First-principles data

[r2SCANh] In3Al3PAs5 [Pm, no. 6]: calculated widest gap near the Fermi level = 1.661 eV, calculated gap between filled and empty levels = 1.661 eV
[PET-OMAD-S (machine-learned potential)] InGa5P5As [Cm, no. 8], selenium incorporated on the phosphorus sublattice (site 5 of 5), 1 in 15: substitution energy = 0.1 eV
[r2SCAN+D3(BJ)] CuSe2Cl [P21/c, no. 14], isolated sheet, 1 layer: cleavage energy = 0.3 J/m2
[HSEsol] GdTlSe2 [R-3m, no. 166], (11-20) face, 8.3 Å film: largest spin moment on one atom = 6.900 μB
[PET-OMat-S (machine-learned potential)] CrRh2 [I4/mmm] (remark: without LO-TO splitting): highest zone-center phonon = 288 cm-1
[HSE06] Nb3MoCo4Si4 [Pm, no. 6]: formation energy = -0.5 eV/atom
[AM05] RbK2Ag3C6 [C2/m]: energy of mixing from KAgC2 and RbAgC2 in the P4/mmm structure = 2.436 meV/atom
[AM05] MgZn2S3 [I-4m2], (100) surface, 7.7 Å film: calculated smallest direct gap = 3.019 eV
[PBEsol+D3] body-centered tetragonal gallium, (100) face, 11.2 Å film (remark: doubtful): density of states within about 0.2 eV of the Fermi level = 0.452 states/eV per atom
[LDA] Cs2IrClBr5 [I4mm, no. 107], (100) face, 14.7 Å film: density of states within about 0.2 eV of the Fermi level = 0.933 states/eV per atom, spin polarisation near the Fermi level = -56.77 %, largest spin moment on one atom = 0.569 μB
[mBEEF] U2ReAl3 [P63/mmc] (remark: doubtful): volume = 18 Å³/atom
[r²SCAN] SrLaNiO4 [I4mm, no. 107], cadmium incorporated on the nickel sublattice, 1 in 5: lattice constant a = 3.875 Å, lattice constant c = 12.42 Å, mean distance from the doped site to its 6 nearest neighbours = 2.149 Å, change in volume per atom = 3.177 %